DFT results

crystal  symmetry  case  theory  remark  result
monoclinic HfO₂  P2₁/c  osmium substituting for hafnium, net spin 1 μB at charge -1 and 0 μB at charge -2  r²SCAN  the carrier changes its orbital on the way; the host also self-traps holes; from an extrapolated curve; such barriers missed their lab check, and real ones can be far lower  classical capture barrier from the configuration-coordinate curves (hole capture at charge -2) 2.05 eV
α-quartz SiO₂  P3₂21  chromium substituting for silicon, net spin 1 μB at charge +1 and 2 μB at charge 0  HSE06  such barriers missed their lab check, and real ones can be far lower  classical capture barrier from the configuration-coordinate curves (hole capture at charge 0) 0.06 eV; Marcus capture barrier (hole capture at charge 0) 0.04 eV
wurtzite GaN  P63mc  interstitial Au, net spin 0 μB at charge +1 and 1 μB at charge 0, in a metastable form at charge +1  HSE06  one vibration describes it poorly; such barriers missed their lab check, and real ones can be far lower  classical capture barrier from the configuration-coordinate curves (electron capture at charge +1) 0.16 eV
InGaZnO₄  P2/m  fluorine interstitial next to the hydrogen interstitial, with its cations ordered, net spin 1 μB at charge +1 and 0 μB at charge 0  HISS  the same atoms are lower as another defect; such barriers missed their lab check, and real ones can be far lower  classical capture barrier from the configuration-coordinate curves (electron capture at charge +1) 0.34 eV; Marcus capture barrier (electron capture at charge +1) 0.47 eV; classical capture barrier from the configuration-coordinate curves (hole capture at charge 0) 0.02 eV; Marcus capture barrier (hole capture at charge 0) 0.03 eV
beta-Si₃N₄  -  niobium substituting for silicon, net spin 1 μB at charge -2 and 0 μB at charge -3  r²SCAN  one charge is never the lowest (negative U); one vibration describes it poorly; one charge would lose its carrier to a band; such barriers missed their lab check, and real ones can be far lower  classical capture barrier from the configuration-coordinate curves (electron capture at charge -2) 0.86 eV; Marcus capture barrier (electron capture at charge -2) 0.38 eV; Marcus capture barrier (hole capture at charge -3) 2.40 eV
Si  -  substitutional tin impurity next to the hydrogen interstitial, net spin 1 μB at charge 0 and 0 μB at charge -1  DD-r²SCAN  one charge is never the lowest (negative U); from an extrapolated curve; such barriers missed their lab check, and real ones can be far lower  classical capture barrier from the configuration-coordinate curves (hole capture at charge -1) 1.37 eV
4H-SiC  -  boron interstitial, net spin 0 μB at charge +1 and 1 μB at charge 0, in a metastable form at charge +1  HSE06  one charge is never the lowest (negative U); from an extrapolated curve; such barriers missed their lab check, and real ones can be far lower  classical capture barrier from the configuration-coordinate curves (hole capture at charge 0) 0.97 eV